With HSE06-D3(BJ)//r²SCAN+rVV10, we obtain for the reaction GeCl4 → GeCl3* + Cl* on a-HfO2 with an OH site density of 6.7 sites/nm² (1.19 nm² surface unit cell) (remark: not checked against measurements; one patch of a glass that a learned potential made) a reaction energy from the separated reactants to the adsorbed products of -1.62 eV.